crystal & space group & functional & result \\
\hline
AgBiCr4O14 & I4 & DFT-r2SCAN & electron effective mass m_n* (density of states) 14 m0; effective DOS N_c (T = 300 K) 1.2e+21 cm^-3; gap to the next-higher conduction band 0.00 eV; effective hole mass 48 m0; valence-band density-of-states effective mass 26 m0; effective valence band density of states (300 K) 3.4e+21 cm^-3 \\
potassium strontium chromium oxide (K2SrCr2O8) & R-3m & DFT-HSE06 & theoretical band gap 4.29 eV \\
CuAuTe2Se2 & P2/c & DFT-r2SCAN & NN Cu–Se separation 2.45 Å; NN Au–Se separation 2.55 Å; NN Te–Se separation 2.62 Å \\
Zr2Tc intermetallic & Cmcm & DFT-r2SCAN & 4d-projected electron count per Zr site in the occupied bands 3.0; Zr 4d-band center vs. E_F (occupied states) -1.80 eV; 4d-projected electron count per Tc site in the occupied bands 6.3; Tc 4d-band center vs. E_F (occupied states) -1.85 eV \\